Simulation summary

At the optB86b-vdW level, tetragonal Au2AgAl in P4/mmm shows an average volume per atom of 17 Å³/atom. At the optB88-vdW level, SnGeSSe in Pmmn (at 1.5 GPa) shows a calculated energy band gap of 0.0 eV. At the spline MEAM (force field) level, Ti in P6/mmm (+1.2% uniaxial strain along [1-100]) shows a frequency of the lowest Γ-point optical mode (negative values denote imaginary frequencies) of 130.2 1/cm. At the r²SCAN+rVV10 level, tetragonal LaNiGe in P4/nmm (in the LaRuGe lattice) shows a calculated energy band gap of 0.0 eV. According to r2SCAN, cubic Pt2AgSn in Fm-3m has an average volume per atom of 17 Å³/atom. At the r2SCAN level, rhombohedral CsKBr2 in R-3m shows an ε_s of 5. At the PBEsol level, cubic CmCo2 in Fd-3m (remark: not the ground state) shows a bulk modulus B of 109 GPa. According to EV93, rhombohedral Ba3MgO4 in R-3c (remark: doubtful) has a hole conductivity effective mass (directional harmonic mean) of 1.308 m₀. At the LDA level, monoclinic GaSn2 in C2/m shows an average DOS within approximately ±0.2 eV of the Fermi level of 0.472 states/eV per atom and an average electron speed at the Fermi level of 11.97 10⁵ m/s. At the optB86b-vdW level, hexagonal Ba2Zn2SiPb in P-6m2 shows an average volume per atom of 30 Å³/atom. According to HSE06, PdNiAgIn2 in P3m1 (at 4 GPa) has an average DOS within approximately ±0.2 eV of the Fermi level of 0.411 states/eV per atom. At the PBEsol0 level, monoclinic In2AlAs2Bi in Cm (remark: doubtful: the run may have ended in a false, metastable or unconverged electronic or spin state) shows a calculated energy band gap of 0.2 eV.